Calculated properties

r2SCAN+rVV10 predicts that a free-standing (101) film of 8 cation layers cut from polar orthorhombic (Pca21) HfO2 (polar axis c, with 1 × (O added as a peroxide) on each face per 36 Å² cell) (remark: not checked against measurements; includes the effect of the field from its faces' net charge; it may have no barrier to the lower form; only metastable) has an energy relative to the most stable structure found for this film of 6 meV per cation.

r2SCAN on HSE06 geometries gives Ga substituting for Si complexed with Ga substituting for Si in low quartz (silica) (charge -1, spin 1/2, about C1 symmetry, nucleus: O with 1 Si at 1.59 Å and 1 Ga at 1.78 Å, 2.84 Å from the atom with the most spin) a quadrupolar coupling constant χ of oxygen-17 of -4.50 MHz and a Voronoi atomic spin population ρ of 0.033 electrons.